{"compound": "Sb₂SeTe₂", "space_group": "#160", "system": "neutral Te vacancy defect (Vac_Te) (3-fold site), pure-element reservoirs, 35-atom supercell", "method": "PBEsol+D3(BJ)", "remark": "doubtful: it includes the strain energy of another functional's geometry", "formation energy [eV]": 1.87}
{"compound": "Pb₄SnSe₄Te", "space_group": "#8", "system": "neutral Te self-interstitial (Teᵢ), pure-element reservoirs, 30-atom supercell", "method": "DFT-PBEsol", "formation energy [eV]": 2.27}
{"compound": "MgHg2N2", "space_group": "P-3m1", "system": "neutral Hg vacancy, 35-atom cell, from the pure elements", "method": "DFT (LDA)", "remark": "doubtful: it includes the strain energy of another functional's geometry", "formation energy [eV]": 1.83}
{"compound": "Pb2SnTiO6", "space_group": "P4mm", "system": "neutral Li interstitial, 30-atom cell, from the pure elements", "method": "revTPSS", "remark": "doubtful: it includes the strain energy of another functional's geometry", "formation energy [eV]": 0.06}